First-principles data

RuAl(110)/TiN(111) CSL heterointerface (N-terminated TiN) with interstitial B, 1.64 nm² of interface per solute atom, surface cell ratio 13:21, relative rotation 11.3°, residual TiN strain 1.7% / -1.2% | DFT-PBEsol (remark: not checked against measurements; an idealized interface, with no sites tried inside the TiN) | E_seg at the most stable site, relative to a bulk RuAl interstitial site (negative = bound): -1.23 eV